DFT results

Ca2C3 (Pnnm, #58) by Hartree-Fock => G_Hill 21.22 GPa, modulus of elasticity (Hill average) 57.10 GPa, maximum phonon frequency at Γ (simulation cell) 1730 cm⁻¹, Poisson's ratio (Voigt–Reuss–Hill average) 0.345, isotropic aggregate VP 6.588 km/s, aggregate shear-wave velocity VS 3.201 km/s
Sc3CuZn3Si2 (P-62m) by PET-OMat-S (machine-learned potential) => G_Hill 64.66 GPa, modulus of elasticity (Hill average) 157.7 GPa, c11 163.5 GPa, c12 39.25 GPa, c13 71.15 GPa, c33 156.8 GPa
ZnPt2Ge2 (P-3m1, #164) by PET-OMAD-S (machine-learned potential) => G_Hill 32.93 GPa, modulus of elasticity (Hill average) 91.28 GPa, c11 160.5 GPa, c12 102.0 GPa, c13 121.7 GPa, c33 217.7 GPa
ordered Ta2W2.5Mo0.5 (P4/mmm, #123) by PET-MAD-S 1.6 (machine-learned potential) => G_Hill 70.23 GPa, modulus of elasticity (Hill average) 187.8 GPa, c11 279.5 GPa, c12 150.9 GPa, c13 147.8 GPa, c33 273.9 GPa
ScPO4 (Cmcm) by SevenNet-l3i5 (machine-learned potential) => G_Hill 55.96 GPa, modulus of elasticity (Hill average) 138.3 GPa, Poisson's ratio (Voigt–Reuss–Hill average) 0.236, isotropic aggregate VP 7.153 km/s, aggregate shear-wave velocity VS 4.206 km/s, ΘD (elastic) 602.2 K
Ni5CoPtFe2 (Cm, #8) by EAM (force field) => G_Hill 61.73 GPa, modulus of elasticity (Hill average) 166.0 GPa, maximum phonon frequency at Γ (simulation cell) 301.8 cm⁻¹, energy of mixing ΔE_mix (reference states: Fe2PtNi6 and Fe2PtCo6, both in space group C2/m) 0.333 meV/atom, Poisson's ratio (Voigt–Reuss–Hill average) 0.344, isotropic aggregate VP 4.905 km/s
ZrHf5N4O6 (Cm, #8) by DFT (PBEsol) => G_Hill 77.44 GPa, modulus of elasticity (Hill average) 204.4 GPa, Poisson's ratio (Voigt–Reuss–Hill average) 0.320
Cu3Pt4W (I4/mmm, #139) by EAM (force field) => G_Hill 54.71 GPa, modulus of elasticity (Hill average) 150.8 GPa, c11 237.5 GPa, c12 188.6 GPa, c13 188.8 GPa, c33 243.6 GPa
PtRaBr6 (R-3m, #166) by PET-MAD-S 1.6 (machine-learned potential) => G_Hill 10.59 GPa, modulus of elasticity (Hill average) 27.23 GPa, c11 25.33 GPa, c12 12.40 GPa, c13 18.44 GPa, c33 62.04 GPa
Al3InP2Sb2 (Cm, #8) by DFT (PBEsol) => G_Hill 32.28 GPa, modulus of elasticity (Hill average) 82.54 GPa, maximum phonon frequency at Γ (simulation cell) 412.8 cm⁻¹, Poisson's ratio (Voigt–Reuss–Hill average) 0.279, calculated Vickers hardness (empirical relation) 4.874 GPa, isotropic aggregate VP 5.114 km/s
HfZn3Ga3 (R-3m) by SevenNet-0 (machine-learned potential) => G_Hill 29.12 GPa, modulus of elasticity (Hill average) 77.38 GPa, c11 132.2 GPa, c12 64.13 GPa, c13 48.27 GPa, c33 101.6 GPa
Sn2Ge3Si (Cm) by PET-MAD-S 1.6 (machine-learned potential) => G_Hill 32.45 GPa, modulus of elasticity (Hill average) 81.77 GPa, Poisson's ratio (Voigt–Reuss–Hill average) 0.260, isotropic aggregate VP 4.419 km/s, aggregate shear-wave velocity VS 2.517 km/s, ΘD (elastic) 280.7 K